First-principles data

B₆AlInSb₆As₂ (Fmm2) by optPBE-vdW => volume 21 A^3/atom
Ga3AlSeTe5 (Cm) by GGA-PBEsol (remark: without LO-TO splitting) => ω_max(Γ) 347 cm^-1
InSn₂Sb(110) (I4̄2d), 4.6 Å thick by GGA-PBEsol => surface energy γ 0.5 J/m2
Bi₂OS₂, 2D sheet by HSE => electron affinity 3.1 eV
In₃AlAsSb₃ (C2), neutral interstitial aluminum, relative to the pure elements, supercell of 48 atoms by HSE (remark: doubtful: it includes the strain energy of another functional's geometry) => formation enthalpy 2.2 eV
W₆Ag(110) (C2/m), 8.1 Å thick by optB88-vdW => density of states within about 0.2 eV of the Fermi energy 0.852 states/eV per atom
VPd₁₄Ga (P4/mmm), neutral palladium vacancy (site 3 of 5), cell size N_atoms = 32 by GGA-PBEsol => density of states within about 0.4 eV of the Fermi energy 1.167 states/eV per atom, spin polarization near the Fermi level 7.66 %, total spin moment ms of the cell 1.357 μ_B, highest spin magnetic moment among all atomic sites 0.691 μ_B
cubic elpasolite Cs₂KInCl₆, lead dopant on an indium site, 1 out of 4 by HSE => computed widest gap in the density of states around EF 2.538 eV, computed energy gap between occupied and unoccupied states 0.714 eV, total spin moment ms of the cell 1 μ_B, highest spin magnetic moment among all atomic sites 0.278 μ_B
UBi₂ (uranium dibismuthide) (P4/nmm), (100)-oriented surface, 11.0 Å thick by GGA-PBEsol (remark: not the ground state) => density of states within about 0.2 eV of the Fermi energy 2.897 states/eV per atom, spin polarization near the Fermi level 82.03 %, highest spin magnetic moment among all atomic sites 2.257 μ_B
Cr₃PtN (Pm3̄m), boron dopant on a nitrogen site, 1 out of 8 by HSE (remark: doubtful: the cells may be in different spin or electronic states, so their differences needn't come from the stated change) => total spin moment ms of the cell 90.97 μ_B
Pt5Ni3 (P4/mmm), Zn substituting for Ni (site 1 of 2), 8.33% Zn by r²SCAN => density of states within about 0.4 eV of the Fermi energy 0.876 states/eV per atom, spin polarization near the Fermi level -42.25 %, total spin moment ms of the cell 15.49 μ_B, highest spin magnetic moment among all atomic sites 0.969 μ_B
AgSn₄Sb₅(001) (I4/mmm), 15.0 Å thick by r²SCAN => computed VBM–CBM gap 0.0 eV
AgAl5 (P-3m1), (10-10) surface, 9.9 Å film by r²SCAN => surface energy γ 1.0 J/m2
In₅Te₂Se₂S(112̄0) (R3m), 6.2 Å thick by HSE => density of states within about 0.2 eV of the Fermi energy 0.304 states/eV per atom
RuNi5Al6 (Cmmm) by GGA-PBEsol => computed VBM–CBM gap 0.0 eV
BeP₂ (beryllium diphosphide) (P4₁2₁2), (001)-oriented surface, 17.0 Å thick by DFT-LDA => IP 5.6 eV
Sn2HfF8 (C2/m), sheet, 2 layers by rVV10 => mean nearest-neighbour (NN) spacing 2.073 angstrom, thickness t measured between outermost atomic centres 7.996 angstrom, average interlayer spacing 4.958 angstrom
CsHg₂InSe₄ (I222) by SOGGA => direction-averaged optical dielectric constant 5.405, n_avg (long-wavelength limit, mean over directions) 2.325
ZrTiPt₂Si₂ (Pmc2₁) by PBEsol+DMFT => maximum PM-phase persistent d-shell moment 0.082 μ_B, largest unscreened (instantaneous) d-shell local moment 1.624 μ_B, quasi-particle mass in units of the bare band mass 1.090
C15 TaCo2 (Fd-3m), Ir substituting for Co, 1 in 16 by PBEsol+DMFT => maximum PM-phase persistent d-shell moment 0.300 μ_B, largest unscreened (instantaneous) d-shell local moment 1.508 μ_B
Ga₇AlP₈ (Cm), neutral lithium interstitial defect, cell size N_atoms = 32 by r²SCAN => maximum atomic displacement in the host lattice 0.167 angstrom
Ag₂ZnCl₄ (I4̄) by r²SCAN => cell parameter a 5.713 angstrom
Pt₄Pd₅Zn₄, thin (110)-oriented layer, ca. 14 Å thick, in the ordered crystal's own setting, outermost Pt sites occupied by Ni by GGA-PBEsol => density of states within about 0.2 eV of the Fermi energy 0.824 states/eV per atom, spin polarization near the Fermi level -28.00 %
InGa₅AlSb₇ (Cm), long dopant–dopant distance by DFT-LDA => computed energy gap between occupied and unoccupied states 0.000 eV